Calculated properties

4H-carborundum, Co interstitial (Co_i), 4H polytype, charge 0, spin 1/2, about Cs symmetry, nucleus: C with 4 Si at 1.84 to 1.97 Å and 1 Co at 2.03 Å, 2.03 Å from the atom with the most spin; hybrid DFT (HSE06) (remark: this charge is never the stable one); isotropic ¹³C hyperfine coupling a: 4.68 MHz; axial ¹³C hyperfine coupling b (A∥ = a + 2b): -2.22 MHz; net spin on the atom (in its Voronoi cell): 0.014 electrons; net s spin on the atom (in its PAW sphere): 0.001 electrons; net p spin on the atom (in its PAW sphere): 0.009 electrons